crystal  space group  method  result
SrGaOsO6  P312  DFT (r2SCAN)  average Bader volume of Sr 17.8 Å³; average Bader volume of Ga 7.0 Å³; average Bader volume of Os 9.5 Å³; average Bader volume of O 14.6 Å³
Br₆LiPb₂Tl  R3  r2SCAN+rVV10  average Bader volume of Li 4.1 Å³; average Bader volume of Tl 32.3 Å³; average Bader volume of Pb 25.6 Å³; average Bader volume of Br 40.4 Å³
C14H6Cl2F4N6  P21/c  r2SCAN+rVV10  average Bader volume of C 8.5 Å³; average Bader volume of H 4.3 Å³; average Bader volume of N 13.7 Å³; average Bader volume of Cl 29.2 Å³; average Bader volume of F 15.0 Å³
CaRhF6  P312  DFT (r2SCAN)  average Bader volume of Ca 12.1 Å³; average Bader volume of Rh 10.4 Å³; average Bader volume of F 15.2 Å³
S₂Se₂VW  P6̄m2  r2SCAN+rVV10  average Bader volume of V 9.6 Å³; average Bader volume of W 13.1 Å³; average Bader volume of Se 24.8 Å³; average Bader volume of S 21.6 Å³
Br₂Cs₂F₄Ti  I4/mmm  r2SCAN+rVV10  average Bader volume of Cs 36.3 Å³; average Bader volume of Ti 7.2 Å³; average Bader volume of Br 36.0 Å³; average Bader volume of F 16.4 Å³
BaLa₃Mg₄  Pmmm  DFT (r2SCAN)  average Bader volume of Ba 33.3 Å³; average Bader volume of La 34.0 Å³; average Bader volume of Mg 33.5 Å³
Be₂Br₆Mn  Ibam  r2SCAN+U+rVV10  average Bader volume of Be 2.2 Å³; average Bader volume of Mn 14.5 Å³; average Bader volume of Br 38.1 Å³
B₂Ni₉Si₄  I4̄2m  DFT (r2SCAN)  average Bader volume of Ni 10.4 Å³; average Bader volume of Si 11.0 Å³; average Bader volume of B 7.0 Å³
CrMoO₆W  P3̄1c  r2SCAN+U  average Bader volume of Cr 7.6 Å³; average Bader volume of W 8.5 Å³; average Bader volume of Mo 12.5 Å³; average Bader volume of O 11.9 Å³
SrSn3Se4  Cmmm  r2SCAN+rVV10  average Bader volume of Sr 19.0 Å³; average Bader volume of Sn 24.2 Å³; average Bader volume of Se 33.1 Å³
InMgZn  P6₃/mmc  DFT (r2SCAN)  average Bader volume of Mg 7.3 Å³; average Bader volume of Zn 22.2 Å³; average Bader volume of In 30.8 Å³
Al₂GaPdSc₄  R3̄m  DFT (r2SCAN)  average Bader volume of Sc 12.0 Å³; average Bader volume of Pd 27.1 Å³; average Bader volume of Ga 26.2 Å³; average Bader volume of Al 25.0 Å³
Co₂ScTi₂  P4/mbm  DFT (r2SCAN)  average Bader volume of Sc 12.4 Å³; average Bader volume of Ti 11.4 Å³; average Bader volume of Co 20.1 Å³
Cs₂InLiP₂  Ibam  r2SCAN+rVV10  average Bader volume of Cs 37.1 Å³; average Bader volume of Li 4.1 Å³; average Bader volume of In 19.9 Å³; average Bader volume of P 37.0 Å³
S₄Sc₂Sr  Pnma  DFT (r2SCAN)  average Bader volume of Sr 18.0 Å³; average Bader volume of Sc 10.2 Å³; average Bader volume of S 28.4 Å³
Np₂PuRb₃Se₆  C2/m  r2SCAN+rVV10  average Bader volume of Rb 28.7 Å³; average Bader volume of Np 22.5 Å³; average Bader volume of Pu 22.2 Å³; average Bader volume of Se 38.4 Å³
As₆CrFe₂  P2/m  DFT (r2SCAN)  average Bader volume of Cr 10.8 Å³; average Bader volume of Fe 10.9 Å³; average Bader volume of As 18.6 Å³
MgAg3Zn2  P4/mmm  DFT (r2SCAN)  average Bader volume of Mg 6.1 Å³; average Bader volume of Ag 21.6 Å³; average Bader volume of Zn 13.5 Å³
Rb₂Mn₂C₁₂O₁₂·2H₂O  P2₁/c  r2SCAN+rVV10  average Bader volume of Rb 24.5 Å³; average Bader volume of Mn 10.1 Å³; average Bader volume of H 2.3 Å³; average Bader volume of C 6.7 Å³; average Bader volume of O 15.5 Å³
C₁₂H₁₄CuN₄O₄  P2₁  r2SCAN+rVV10  average Bader volume of Cu 12.1 Å³; average Bader volume of C 8.8 Å³; average Bader volume of O 15.7 Å³; average Bader volume of N 12.1 Å³; average Bader volume of H 6.0 Å³
AgNpO₆Ti  P3̄1c  DFT (r2SCAN)  average Bader volume of Ag 17.6 Å³; average Bader volume of Np 13.6 Å³; average Bader volume of Ti 7.0 Å³; average Bader volume of O 13.7 Å³
NiMn3Sn2(PO4)6  P1  r2SCAN+U  average Bader volume of Ni 9.0 Å³; average Bader volume of Mn 8.7 Å³; average Bader volume of Sn 11.1 Å³; average Bader volume of P 2.9 Å³; average Bader volume of O 15.0 Å³
Cl₅FRb₂Si  I4mm  r2SCAN+rVV10  average Bader volume of Rb 26.6 Å³; average Bader volume of Si 3.9 Å³; average Bader volume of Cl 29.3 Å³; average Bader volume of F 17.4 Å³
BiInMg  F4̄3m  r2SCAN+rVV10  average Bader volume of Mg 7.6 Å³; average Bader volume of In 33.4 Å³; average Bader volume of Bi 45.6 Å³
Au₆Mg₂Sn  C2/m  DFT (r2SCAN)  average Bader volume of Mg 5.7 Å³; average Bader volume of Au 22.0 Å³; average Bader volume of Sn 19.7 Å³
TaNb5Mo6  Immm  DFT (r2SCAN)  average Bader volume of Ta 15.9 Å³; average Bader volume of Nb 15.0 Å³; average Bader volume of Mo 18.2 Å³
CuPd₅Ti₄  P4/mmm  DFT (r2SCAN)  average Bader volume of Ti 10.3 Å³; average Bader volume of Pd 19.7 Å³; average Bader volume of Cu 12.6 Å³
CaZn12  I4/mmm  DFT (r2SCAN)  average Bader volume of Ca 13.7 Å³; average Bader volume of Zn 15.5 Å³
Ag₂Al₃Au₈  Cmmm  DFT (r2SCAN)  average Bader volume of Ag 18.8 Å³; average Bader volume of Au 23.4 Å³; average Bader volume of Al 5.8 Å³
Co₃FeV₁₂  Pmmm  DFT (r2SCAN)  average Bader volume of V 11.0 Å³; average Bader volume of Fe 16.0 Å³; average Bader volume of Co 16.1 Å³
Pd₁₄RhSn  Amm2  DFT (r2SCAN)  average Bader volume of Rh 15.3 Å³; average Bader volume of Pd 15.2 Å³; average Bader volume of Sn 14.6 Å³